BiSb₃Se₂Te₄ in Imm2, no. 44 by r2SCAN => DOS near E_F (about ±0.2 eV) 0.537 states/eV per atom
Co₆MoAl in P-6m2, no. 187 by PBE => DOS near E_F (about ±0.2 eV) 1.145 states/eV per atom, spin polarisation near the Fermi level -60.76 %, largest single-site spin moment (m_max) 1.023 μB
CdAg in Pm-3m by PW91 => DOS near E_F (about ±0.2 eV) 0.251 states/eV per atom, Fermi-surface average of v_F 15.62 10⁵ m/s
rocksalt ScS in Fm-3m, no. 225 by r2SCAN => DOS near E_F (about ±0.2 eV) 0.519 states/eV per atom, Fermi-surface average of v_F 7.458 10⁵ m/s
SnCuO₂ in P4mm, no. 99, +4.5% [001] uniaxial strain by PW91 => DOS near E_F (about ±0.2 eV) 0.400 states/eV per atom, Fermi-surface average of v_F 3.438 10⁵ m/s
L12 ScGa3 in Pm-3m, on the lattice of ScAl3 by vdW-DF-cx => DOS near E_F (about ±0.2 eV) 0.412 states/eV per atom, Fermi-surface average of v_F 7.059 10⁵ m/s, Hill shear modulus 38.45 GPa, Young's modulus (Voigt–Reuss–Hill average) 98.38 GPa, C11 127.4 GPa, C12 47.71 GPa
ReSnS₂Se₂ in P3m1, no. 156 by optB88-vdW => DOS near E_F (about ±0.2 eV) 0.471 states/eV per atom
Al₂Pt in I4/mmm, no. 139, keeping the CoAl₂ lattice by PBEsol => DOS near E_F (about ±0.2 eV) 0.366 states/eV per atom, Fermi-surface average of v_F 6.131 10⁵ m/s, C11 254.8 GPa, C12 313.8 GPa, C13 345.9 GPa, C33 182.7 GPa
PbSnO2Te in I4mm by PBE => DOS near E_F (about ±0.2 eV) 0.328 states/eV per atom
Nb in Im-3m, no. 229 by PBE => DOS near E_F (about ±0.2 eV) 1.535 states/eV per atom, Fermi-surface average of v_F 5.536 10⁵ m/s
HfVCd in I4mm by LDA => DOS near E_F (about ±0.2 eV) 1.014 states/eV per atom, Fermi-surface average of v_F 2.643 10⁵ m/s
HgPb₂H₆ in I4/mmm, no. 139 by LAK => DOS near E_F (about ±0.2 eV) 0.138 states/eV per atom
Sn₂CGe in P3m1, no. 156, -1% [0001] uniaxial strain by AM05 => DOS near E_F (about ±0.2 eV) 0.175 states/eV per atom, Fermi-surface average of v_F 3.884 10⁵ m/s, E_strain 0.967 meV per atom, tension-positive uniaxial stress -1.446 GPa
Zr₄C₃N in Pm-3m, no. 221 by PBE => DOS near E_F (about ±0.2 eV) 0.197 states/eV per atom
WCrSiN in Pmm2, on the lattice of WMoSiN by PBE => DOS near E_F (about ±0.2 eV) 0.524 states/eV per atom, Fermi-surface average of v_F 2.560 10⁵ m/s, spin polarisation near the Fermi level 2.96 %, largest single-site spin moment (m_max) 1.050 μB
BTaSi₂ in R3m, no. 160, under 8 GPa by PBEsol => DOS near E_F (about ±0.2 eV) 0.372 states/eV per atom, Fermi-surface average of v_F 5.851 10⁵ m/s